Formula, Symmetry, Functional, Remark, net spin moment [μB per atom]
Nb2Se3S, R3m, optB86b-vdW, -, 0.0
CuMnSeI, "Pmm2, #25", r2SCAN+rVV10, -, 0.0
Mg4MnO5, P-6m2, r2SCAN+U, -, 0.0
Ni2Ga, "P63/mmc, #194", PBE, -, 0.0
FeS2O6F2, "C2, #5", r2SCAN+U, -, 0.0
SbSI (antimony sulfide iodide), "Pnma, #62", r²SCAN, -, 0.0
NdPtCuGe2, P4/nmm, PBE, 4f moments left out, 0.0
KSnP, "P-3m1, #164", r2SCAN+rVV10, -, 0.0